DFT results

Q: What does DFT-PBEsol give for ZnSiGeO5 [C2/c]?
A: The average electronic part of the relative permittivity is 3.708 and the direction-averaged n(0) is 1.926.

Task: estimate the DFT-PBEsol result for RbCsAg3AuAs2 [Cm] (same cell size and shape as RbCsAg3AuP2) (remark: doubtful).
Answer: average electronic part of the relative permittivity 9.876 and direction-averaged n(0) 3.143

Task: estimate the PBEsol+U result for NaZnAsO4 [I-4].
Answer: average electronic part of the relative permittivity 2.859, direction-averaged n(0) 1.691 and ne − no 0.021

Q: What does DFT-PBEsol give for Ag2InBS4 [I-4] ((001) plane strained biaxially by +3%) (remark: doubtful)?
A: The average electronic part of the relative permittivity is 8.123 and the direction-averaged n(0) is 2.850.